Computed values

HSE06+D3 run on Bi2MgS4 [R-3m] finished: E_form = -0.74 eV per atom
r2SCANh run on LuHfSbO6 [P-31c] finished: E_form = -2.94 eV per atom
r2SCAN+rVV10 run on EuF2 [Fm-3m] finished: E_form = -4.13 eV per atom [lab value: formation enthalpy -1188 kJ/mol, or -4.104 eV/atom]
DFT-r2SCAN run on Mn3Fe2B2 [Amm2] finished: E_form = -0.19 eV per atom
DFT-r2SCAN run on Hf3Mn2Si3 [P63/mcm] finished: E_form = -0.61 eV per atom
DFT-HSE06 run on Rb2BaAs2 [P63/mmc] finished: E_form = -0.67 eV per atom
DFT-r2SCAN run on Mo3C2 [Cmcm] finished: E_form = -0.03 eV per atom [lab value: Mo3C2 (phase not stated): formation enthalpy -64 kJ/mol]
DFT-r2SCAN run on RbLuF4 [P21/m] finished: E_form = -3.90 eV per atom
DFT-r2SCAN run on WBe2C2 [P63/mmc] finished: E_form = -0.22 eV per atom
r2SCAN+D4 run on (CNCl)3(CCl4) [Pm] finished: E_form = 0.12 eV per atom
DFT-PBE run on LiGdO2 [R-3m] finished: E_form = -2.74 eV per atom
r2SCAN+U run on BiFeTeO6 [P-31c] finished: E_form = -1.45 eV per atom
DFT-r2SCAN run on KSr2ScSe4 [Cmmm] finished: E_form = -2.10 eV per atom
DFT-PBE run on rhombohedral Sb2Te3 [R-3m] finished: E_form = -0.13 eV per atom [lab value: formation enthalpy -56.49 kJ/mol (273 K, metal solution calorimetry)]
DFT-r2SCAN run on Ba3Mn2Ni4As6 [I4mm] finished: E_form = -0.76 eV per atom
r2SCAN+rVV10 run on Na3LaI6 [C2] finished: E_form = -1.56 eV per atom